According to r²SCAN, F₂GaO₈P₂Sr₂ in #14 (+1.5% biaxial strain in the (001) plane) (remark: without LO-TO splitting) has a highest-frequency Γ mode without LO–TO splitting of 1059 cm⁻¹. At the PBEsol level, intermetallic WPt₅ in #38 shows a N(E) within ~0.2 eV of EF of 0.938 states/eV per atom. At the LDA level, AlCu₃GaHf₂Ni in #156 shows a theoretical Eg of 0.00 eV. At the PET-OMat-S (machine-learned potential) level, UBiTe (uranium bismuth telluride) in #129 shows a volume of 30.0 Å^3/atom. According to SevenNet-0 (machine-learned potential), Y₅Pb₂O₁₂ (yttrium lead oxide) in #12 has a frequency of the lowest Γ-point optical mode (negative values denote imaginary frequencies) of 67.11 cm⁻¹. According to PBEsol, Fe₃Ge₂ (iron germanide) in #166 (spins parallel) has a volume of 12.9 Å^3/atom. According to PBEsol, intermetallic MnFe₂CoNi in #42 (+1% uniaxial strain along [010]) has a d_max from Fe to its first coordination shell of 2.419 Å and an average Poisson strain of -0.365 %. According to rVV10, CO2 in P42/mnm (at 6 GPa) has a conduction-band effective mass of 0.80 mₑ. According to LDA, Al₃O₇P in #160 has a hole effective mass mh* harmonically averaged over directions of 2.726 mₑ. According to rVV10, C14H8Se2 in Pbca (at 4 GPa) has a hole effective mass mh* harmonically averaged over directions of 1.008 mₑ. According to PBEsol, intermetallic V₆MnCo in #65 (at 5 GPa) has a volume of 11.8 Å^3/atom. According to PBEsol, SrMg₂Ti₂O₇ (strontium magnesium titanium oxide) in #8 (Cm order with 50% unlike pairs) (remark: doubtful: it relaxed to a cell whose proportions differ from the given one's by over 8%) has a theoretical Eg of 0.94 eV.